DFT results

We ran DFT-r2SCAN on tetragonal Ca2ZnGa7 [P-4m2, no. 115] and found that its density is 5.41 g/cm3.

When orthorhombic Mg2RuIn [Immm, no. 71] is calculated with DFT-r2SCAN, the Ru 4d PDOS at EF (states/eV/Ru atom) is 0.52, the In 5s PDOS at EF (states/eV/In atom) is 0.015 and the In 5p PDOS at EF (states/eV/In atom) is 0.22.

We ran DFT-r2SCAN on hexagonal Hf4GaC2Sb [P-6m2, no. 187] and found that its avg. Bader vol. (Hf) is 13.6 Å^3, its avg. Bader vol. (Ga) is 24.2 Å^3, its avg. Bader vol. (C) is 14.3 Å^3 and its avg. Bader vol. (Sb) is 26.9 Å^3.

When Ca6Sn2NSe [Fm-3m] is calculated with r²SCAN+rVV10, the principal EFG component Vzz at the Se site is 0.00 ×10²¹ V/m².